First-principles data

crystal, symmetry, case, theory, remark, result
tungsten(IV) selenide, -, "nanosheet, same cell size and shape as PtSe2", DFT (PBE), doubtful, density of states within about 0.2 eV of the Fermi level 0.490 states/eV per atom
Ga4N3P, P3m1, -, DFT (PBEsol), -, density of states within about 0.2 eV of the Fermi level 0.055 states/eV per atom
Ge2InGaTe5, P3m1, +2.25% equibiaxial strain in (0001), rev-vdW-DF2, doubtful, density of states within about 0.2 eV of the Fermi level 0.335 states/eV per atom
Ba2SnTiSe6, Pmm2, -, r2SCAN meta-GGA, -, density of states within about 0.2 eV of the Fermi level 0.283 states/eV per atom
Pd2GeSi, Pmc21, "+3% biaxial strain in the (001) plane, other dimensions held", DFT (PBEsol), -, "density of states within about 0.2 eV of the Fermi level 0.281 states/eV per atom; energy relative to the unstrained cell 26.80 meV/atom; mean in-plane stress, positive in tension 8.763 GPa"
WO2Br, P4/mmm, -, PBE+U, -, density of states within about 0.2 eV of the Fermi level 0.453 states/eV per atom; mean Fermi velocity 5.822 10⁵ m/s
PtAg3, Pm-3m, -, DFT (PBE), -, density of states within about 0.2 eV of the Fermi level 0.325 states/eV per atom; mean Fermi velocity 8.791 10⁵ m/s
HfNbN2, P-6m2, "+1.5% biaxial strain in the (0001) plane, other dimensions held", TPSS, -, density of states within about 0.2 eV of the Fermi level 0.385 states/eV per atom; mean Fermi velocity 4.320 10⁵ m/s
AlNi2Cu2, R-3m, -, r2SCAN meta-GGA, -, density of states within about 0.2 eV of the Fermi level 0.608 states/eV per atom
LaPd2P2, I4/mmm, +3.6% equibiaxial strain in (001), rev-vdW-DF2, -, density of states within about 0.2 eV of the Fermi level 0.308 states/eV per atom
TaNbRe2, P2/m, -, DFT (PBE), -, density of states within about 0.2 eV of the Fermi level 0.555 states/eV per atom; mean Fermi velocity 6.249 10⁵ m/s
Nb2CSi, R-3m, under 15 GPa pressure, RPBE, -, density of states within about 0.2 eV of the Fermi level 0.639 states/eV per atom; mean Fermi velocity 4.746 10⁵ m/s
Hf2NiCu, Amm2, +1.6% equibiaxial strain in (010), LDA (VWN), "doubtful: the average over energy may be far from the value at the Fermi level itself, and can even change the other way", density of states within about 0.2 eV of the Fermi level 0.996 states/eV per atom
RuNi, R-3m, -, RPBE, -, density of states within about 0.2 eV of the Fermi level 1.391 states/eV per atom; mean Fermi velocity 3.545 10⁵ m/s
WMoGeSi3, Cm, +2% biaxial strain in the (001) plane, DFT (PBE), -, "density of states within about 0.2 eV of the Fermi level 0.154 states/eV per atom; energy relative to the unstrained cell 15.69 meV/atom; mean in-plane stress, positive in tension 8.338 GPa"
KLaNb2O6, P4/mmm, "+5.4% shear, axes [001] and [100]", DFT (PBE), -, density of states within about 0.2 eV of the Fermi level 0.297 states/eV per atom; energy relative to the unstrained cell 7.563 meV/atom; shear stress 3.429 GPa
Ge, Ia-3, -, DFT (PBEsol), -, density of states within about 0.2 eV of the Fermi level 0.199 states/eV per atom; energy relative to the diamond structure 109.2 meV/atom
CaSn, Cmcm, "ε_[001] = -2%, uniaxial", DFT (PBE), -, "density of states within about 0.2 eV of the Fermi level 0.485 states/eV per atom; energy relative to the unstrained cell 2.600 meV/atom; uniaxial stress, positive in tension -1.317 GPa"
WVS2Se2, P-6m2, -, DFT-LDA, -, density of states within about 0.2 eV of the Fermi level 0.529 states/eV per atom; largest spin moment on one atom 0.005 μB; spin polarisation near the Fermi level -5.99 %
PtNiSi2, Pmc2_1, +2% equibiaxial strain in (010), DFT-LDA, -, "density of states within about 0.2 eV of the Fermi level 0.227 states/eV per atom; energy relative to the unstrained cell 9.449 meV/atom; mean in-plane stress, positive in tension 5.695 GPa"
PdNi3Al4, P4/mmm, -, vdW-DF-C09, -, density of states within about 0.2 eV of the Fermi level 0.381 states/eV per atom
CuIn2SnO6, P-6m2, at 5 GPa, r2SCAN meta-GGA, "doubtful: the average over energy may be far from the value at the Fermi level itself, and can even change the other way", density of states within about 0.2 eV of the Fermi level 0.099 states/eV per atom; spin polarisation near the Fermi level -47.23 %
ZrWC2, P-6m2, -1% equibiaxial strain in (0001), DFT (PBE), -, "density of states within about 0.2 eV of the Fermi level 0.652 states/eV per atom; mean Fermi velocity 3.101 10⁵ m/s; energy relative to the unstrained cell 4.510 meV/atom; mean in-plane stress, positive in tension -6.189 GPa"
Ni3Au, R-3m, -, DFT (PBEsol), -, density of states within about 0.2 eV of the Fermi level 1.505 states/eV per atom; mean Fermi velocity 2.312 10⁵ m/s; spin polarisation near the Fermi level -75.32 %; largest spin moment on one atom 0.666 μB